r2SCAN+rVV10 predicts that initially bare GaN(10-10), after replacing 2 N by 3 O at 1.0 places per nm² (0.99 nm² cell) (remark: from a provisional projection) has a mean O-Ga ICOHP (added O bonded to 3 Ga) of -5.50 eV and a mean O-Ga bond order ICOBI (added O bonded to 3 Ga) of 0.58.